{"formula": "Ti3SrBa2O9", "sg": "P-3m1, No. 164", "xc": "DFT (PBEsol)", "remark": "doubtful: it includes the strain energy of another functional's geometry", "energy of mixing ΔE_mix (reference states: BaTiO3 and SrTiO3, both in space group Pm-3m) [meV/atom]": 3.203}
{"formula": "Al2AsSb", "sg": "P3m1, No. 156", "case": "point defect Va_Al[0] (next to 3 As and 1 Sb), supercell of 36 atoms", "xc": "hybrid DFT (HSE06)", "remark": "doubtful: the step to a band edge, which was taken from another method's bands, may not hold here", "calculated energy gap between occupied and unoccupied states [eV]": 0.000}
{"formula": "ZnCdMg2O4", "sg": "Pm, No. 6", "xc": "DFT (PBE)", "a-axis length [angstrom]": 5.399, "b-axis lattice constant [angstrom]": 3.360, "lattice parameter c [angstrom]": 5.893}
{"formula": "ferroelectric NbLiO3(11-20)", "case": "10.3 Å slab", "xc": "MACE-MPA-0+D3(BJ) (machine-learned potential)", "surface energy [J/m2]": 1.3}
{"formula": "CoMnHf2(110)", "sg": "P4/mmm, No. 123", "case": "4.4 Å slab", "xc": "DFT (LDA)", "remark": "doubtful", "density of states within about 0.2 eV of the Fermi energy [states/eV per atom]": 1.746}
{"formula": "RbLuOS", "sg": "R3m", "case": "(11-20) surface, 5.5 Å film", "xc": "HSE06@PBE", "CBM depth below vacuum [eV]": 2.0}
{"formula": "ZrTiO4", "sg": "P2/c", "xc": "DFT (PBE)", "closest atom–atom distance [angstrom]": 1.933}
{"formula": "HfTiCN(11-20)", "sg": "R3m, No. 160", "case": "9.4 Å slab", "xc": "DFT (PBEsol)", "surface energy [J/m2]": 3.4}
{"formula": "NiAs-type PtSb(10-10)", "case": "14.6 Å slab", "xc": "DFT (PBE)", "remark": "doubtful", "density of states within about 0.2 eV of the Fermi energy [states/eV per atom]": 0.479}
{"formula": "RhCoAl2", "sg": "P4/mmm", "xc": "WC", "remark": "doubtful: it includes the strain energy of another functional's geometry", "formation energy [eV atom⁻¹]": -0.8}
{"formula": "ZrNCl", "sg": "R-3m", "case": "sheet, 2 layers", "xc": "hybrid DFT (HSE06)", "CBM depth below vacuum [eV]": 4.4}
{"formula": "AlV2C MAX phase", "sg": "P6_3/mmc, No. 194", "case": "point defect P_C, substituted fraction x = 1/8", "xc": "r²SCAN+D3(BJ)-ATM", "remark": "doubtful", "substitution energy [eV]": 2.2}